{"formula": "solution-phase exchange [SiF2(OH)3]⁻ + HF ⇄ [SiF3(OH)2]⁻ + H2O (solvent: water)", "xc": "PBE0-D3(BJ)/SMD//B3LYP-D4 with 12 explicit outer waters", "remark": "not checked against measurements, and ωB97M-V/SMD's mean absolute error on binding constants is 1.8 log units", "log K_eq at 25 °C": 4.5}
{"formula": "ligand exchange [SbCl2(OH)(H2O)] + Cl⁻ + H⁺ ⇌ [SbCl3(H2O)] + H2O in water", "xc": "PBE0-D3(BJ)/SMD//B3LYP-D4 with 12 explicit outer waters", "remark": "not checked against measurements, and ωB97M-V/SMD's mean absolute error on binding constants is 1.8 log units", "log K_eq at 25 °C": -3.3}
{"formula": "ligand exchange [Hf(OH)4(H2O)2] + Br⁻ + H⁺ ⇌ [HfBr(OH)3(H2O)2] + H2O in water", "xc": "PBE0-D3(BJ)/SMD//B3LYP-D4 with 12 explicit outer waters", "remark": "not checked against measurements, and ωB97M-V/SMD's mean absolute error on binding constants is 1.8 log units; a species may have a lower form", "log K_eq at 25 °C": 0.1}
{"formula": "complexation of aqueous [WO2F(OH)(H2O)2] by HF to form [WO2F2(H2O)2] with loss of H2O", "xc": "LC-ωPBE-D3(BJ)/SMD//B3LYP-D4 with no outer waters", "remark": "not checked against measurements, and ωB97M-V/SMD's mean absolute error on binding constants is 8.1 log units", "log K_eq at 25 °C": 5.7}
{"formula": "the aqueous equilibrium [MoO2(OH)2(H2O)] + C2H4O2 ⇌ [MoO2(C2H3O2)(OH)(H2O)2]", "case": "ligand, in any protonation state: acetate", "xc": "PBE0-D3(BJ)/SMD//B3LYP-D4 with no outer waters", "remark": "not checked against measurements, and ωB97M-V/SMD's mean absolute error on binding constants is 8.1 log units", "log K_eq at 25 °C": -2.2}
{"formula": "[GeF5(OH)]²⁻(aq) + HF(aq) ⇌ [GeF6]²⁻(aq) + H2O", "xc": "LC-ωPBE-D3(BJ)/SMD//B3LYP-D4 with no outer waters", "remark": "not checked against measurements, and ωB97M-V/SMD's mean absolute error on binding constants is 8.1 log units", "log K_eq at 25 °C": 8.6}
{"formula": "the aqueous equilibrium [GeCl2(OH)2(H2O)] + Cl⁻ + H⁺ ⇌ [GeCl3(OH)] + 2 H2O", "xc": "PBE0-D3(BJ)/SMD//B3LYP-D4 with 12 explicit outer waters", "remark": "not checked against measurements, and ωB97M-V/SMD's mean absolute error on binding constants is 1.8 log units; a structure keeps a stray imaginary mode", "log K_eq at 25 °C": -7.0}
{"formula": "the aqueous equilibrium [Hf(OH)4(H2O)2] + NH3 ⇌ [Hf(NH3)(OH)4(H2O)] + H2O", "xc": "ωB97M-V/SMD//B3LYP-D4 with no outer waters", "remark": "not checked against measurements, and ωB97M-V/SMD's mean absolute error on binding constants is 8.1 log units", "log K_eq at 25 °C": 2.9, "standard Gibbs free energy of reaction at 25 °C [kJ mol⁻¹]": -16.6}